DFT results

| formula | case | theory | remark | isotropic C-13 hyperfine coupling of the atom with the largest spin density, charge state +3 [MHz] |
|---|---|---|---|---|
| a regular C-C bond with added 2 H near the interface of SiO2 on the polar faces of 4H-SiC (model 4) | 1.1 Å into the 4H-SiC from interface 1, the Si face, (0001), of 4H-SiC against SiO2 | HSE06 | one site in one model; the passivant doesn't stay bonded at the defect; the defect moves or rebonds away from this site; this method missed its lab check | 167.9 |